DFT results

Within HSE06 at r2SCAN's lattice, a defect pair of a nitrogen-on-oxygen substitution and an interstitial hydrogen atom (N(O)–H(i)) in HfO2 (Pca2_1) (charge 0, at a 3-fold site of O, C1 symmetry, local vibrational mode: the 3rd highest of 3, a bend or wag of H across its bond to N) (remark: may lie within the host's longitudinal optical band) is found to have a harmonic wavenumber of 838 cm-1. A gain peak (mostly the Si-H stretch of SiH bonded to Ge and two Si) in the infrared difference spectrum (after less before, reacting groups only, field normal to the surface, 20 cm-1 line width) of the step SiH4(g) → SiH3* + H* (at the two atoms of one dimer (bare Si and bare Ge)) on Si(001)-2×1 with adsorbed H on all spectator sites (2.4 nm² per periodic cell) was studied in r2SCAN+rVV10 (remark: the product may have lower forms), where its harmonic wavenumber equals 2154 cm-1. The band of the umbrella of CH3 bonded to C (mixed with the wag of CH2 bonded to C and N; 4 modes per cell) at the reacting site after the step Hf(NEtMe)4 → Hf(NEtMe)3* + NEtMe* on bare α-quartz SiO2(0001), closed by siloxane bridges (1.4 nm² per periodic cell) was studied in r2SCAN+rVV10 (remark: such values missed their lab check in r2SCAN+rVV10; the product may have lower forms), where its harmonic wavenumber (intensity-weighted mean) equals 1385 cm-1. A defect pair of a silicon-on-gallium substitution and an interstitial hydrogen atom (Si(Ga)–H(i)) in CuAu-I ordered InGaAs2 (In and Ga in alternate (001) planes (the real alloy is mostly random), charge 0, Cs symmetry, local vibrational mode: the 2nd highest of 5, a bend or wag of H across its bond to Si) was studied in PBEsol at r2SCAN's lattice, where its harmonic wavenumber (64-site cell, one k-point) equals 835 cm-1. Within ωB97X-D3(BJ), gaseous RuOI2 (name: diiodooxoruthenium) (remark: a ground state's spin is unsure) is found to have a harmonic wavenumber (mode 1 of 6 in ascending order) of 59 cm-1, a harmonic wavenumber (mode 2 of 6 in ascending order) of 111 cm-1, a harmonic wavenumber (mode 3 of 6 in ascending order) of 177 cm-1, a harmonic wavenumber (mode 4 of 6 in ascending order) of 230 cm-1, a harmonic wavenumber (mode 5 of 6 in ascending order) of 299 cm-1 and a harmonic wavenumber (mode 6 of 6 in ascending order) of 1090 cm-1. B on Si's site next to Hf on Si's site in β-Si3N4 (P63/m) (charge -1, C1 but nearly Cs symmetry, local vibrational mode: the 2nd highest of 3, in a phonon gap) was studied in PBEsol at r2SCAN's lattice (remark: its lab check passed, but had no case like this), where its harmonic wavenumber equals 813 cm-1. Within RPBE at r2SCAN's lattice, an interstitial boron atom (B(i)) in zinc-blende SiGe (F-43m) (an ordered alloy, charge +1, C3v symmetry, local vibrational mode: the 2nd highest of 3 found about its light atoms, mostly of atoms other than the defect's B, in a phonon gap) (remark: its lab check passed, but had no case like this; the structure may be metastable in r2SCAN; further local modes may be missing) is found to have a harmonic wavenumber (64-site cell, one k-point) of 269 cm-1. The nitrogen self-interstitial (N(i)) in hexagonal GaN (charge -1, Cs symmetry, local vibrational mode: the 4th highest of 5, in a phonon gap) was studied in r2SCAN (remark: its lab check passed, but had no case like this), where its harmonic wavenumber equals 482 cm-1 and its harmonic wavenumber (¹⁵N in place of ¹⁴N at the defect's N) equals 477 cm-1. Within RPBE at r2SCAN's lattice, a defect pair of a carbon-on-oxygen substitution and an interstitial hydrogen atom (C(O)–H(i)) in sapphire (Al2O3) (charge +3, C1 symmetry, local vibrational mode: the 2nd highest of 4, a bend or wag of H across its bond to C) is found to have a harmonic wavenumber of 1612 cm-1. gaseous IrOI⁻ (doublet, anion of: iodooxoiridium) was studied in ωB97X-D3(BJ) (remark: a ground state's spin is unsure), where its harmonic wavenumber (mode 1 of 3 in ascending order) equals 103 cm-1, its harmonic wavenumber (mode 2 of 3 in ascending order) equals 199 cm-1 and its harmonic wavenumber (mode 3 of 3 in ascending order) equals 950 cm-1. A defect pair of an oxygen-on-sulfur substitution and a tungsten-on-molybdenum substitution (OS–WMo) in 2H-MoS2 (P6_3/mmc) (2H polytype, at the measured lattice, charge 0, Cs symmetry, local vibrational mode: the 2nd highest of 3) was studied in RPBE (remark: may lie within the host's longitudinal optical band), where its harmonic wavenumber equals 478 cm-1. Within PBEsol at r2SCAN's lattice, a defect pair of a calcium-on-zirconium substitution and an interstitial hydrogen atom (Ca(Zr)–H(i)) in m-ZrO2 (charge -1, C1 symmetry, local vibrational mode: the 2nd highest of 2, a bend or wag of H across its bond to O) is found to have a harmonic wavenumber of 1220 cm-1. Within PBEsol at r2SCAN's lattice, Sc on Al's site next to interstitial H in wurtzite AlN (P63mc) (charge +1, Cs symmetry, local vibrational mode: the 3rd highest of 3, a bend or wag of H across its bond to N) is found to have a harmonic wavenumber of 949 cm-1. Si on Ga's site next to interstitial H in beta-Ga2O3 (C2/m) (charge 0, at a 4-fold site of Ga, C1 symmetry, local vibrational mode: the 2nd highest of 5) was studied in RPBE at r2SCAN's lattice, where its harmonic wavenumber equals 1592 cm-1. Within r2SCAN+rVV10, the band of the antisymmetric deformation of CH3 bonded to Si (6 modes per cell) at the reacting site after the step O-H* + SiMe3(NMe2) → O-SiMe3* + HNMe2 on Ge(100)-(2×1) surface made up of H–Ge–Ge–OH dimers with all OH groups on one side of the row (1.3 nm² per periodic cell) (remark: the product may have lower forms) is found to have a harmonic wavenumber (intensity-weighted mean) of 1439 cm-1 and a harmonic wavenumber with D in place of H of 1039 cm-1. Within RPBE at r2SCAN's lattice, an interstitial hydrogen atom (H(i)) in rock-salt MgO (charge +1, C3v symmetry, local vibrational mode: the 2nd highest of 2, a bend or wag of H across its bond to O, 2-fold degenerate) is found to have a harmonic wavenumber of 1133 cm-1.